First-principles data

[r2SCAN+D3(BJ)] Sn3S2Se4 (C2/m), sheet, 1 layer: EA = 5.18 eV
[GGA-PBEsol] magnesium zirconium oxide Mg2ZrO4 (C2/m), (010) surface, 5.0 Å film: EA = 3.17 eV